First-principles data

Arsenic replacing nitrogen adjacent to a nitrogen vacancy defect in wurtzite GaN (net spin 1 μB at charge +2 and 0 μB at charge +1) was studied in r²SCAN (remark: one charge is never the lowest (negative U); one charge would lose its carrier to a band; such values missed their lab check), where its effective phonon energy (charge +2, along the +2/+1 configuration coordinate) equals 19 meV, its relaxation energy (charge +1, from the geometry of charge +2) equals 0.68 eV, its Huang Rhys factor (charge +1, from the geometry of charge +2) equals 24, its effective phonon energy (charge +1, along the +2/+1 configuration coordinate) equals 24 meV and its emission width at 0 K (electron capture at charge +2) equals 0.38 eV.
Within DD-r2SCAN, aluminum replacing tin in cassiterite (O₂Sn) (net spin 2 μB at charge +1 and 1 μB at charge 0) (remark: such values missed their lab check) is found to have an effective phonon energy (charge +1, along the +1/0 configuration coordinate) of 29 meV, a relaxation energy (charge 0, from the geometry of charge +1) of 1.34 eV, a Huang Rhys factor (charge 0, from the geometry of charge +1) of 37, an effective phonon energy (charge 0, along the +1/0 configuration coordinate) of 32 meV and an emission width at 0 K (electron capture at charge +1) of 0.50 eV.
Sulfur replacing oxygen in HfO₄Zr (Pc, #7) (on the O site with 2 Hf + 2 Zr neighbours at a mean 2.19 Å, net spin 1 μB at charge +5 and 0 μB at charge +4, in a metastable form at charge +5) was studied in r²SCAN (remark: it has rearranged away from the named sites; one charge is never the lowest (negative U); an unsure charge correction; one charge would lose its carrier to a band; a lower structure may be missing; such values missed their lab check), where its effective phonon energy (charge +5, along the +5/+4 configuration coordinate) equals 27 meV, its relaxation energy (charge +4, from the geometry of charge +5) equals 0.83 eV, its Huang Rhys factor (charge +4, from the geometry of charge +5) equals 20, its effective phonon energy (charge +4, along the +5/+4 configuration coordinate) equals 32 meV and its emission width at 0 K (electron capture at charge +5) equals 0.50 eV.
Ag on Zr's site in monoclinic ZrO2 (P21/c) (net spin 0 μB at charge +1 and 1 μB at charge 0) was studied in HISS (remark: the same atoms are lower as another defect; the spin is unsure; one charge is never the lowest (negative U); one vibration describes it poorly; such values missed their lab check), where its effective phonon energy (charge +1, along the +1/0 configuration coordinate) equals 95 meV, its Huang Rhys factor (charge 0, from the geometry of charge +1) equals 37 and its effective phonon energy (charge 0, along the +1/0 configuration coordinate) equals 32 meV.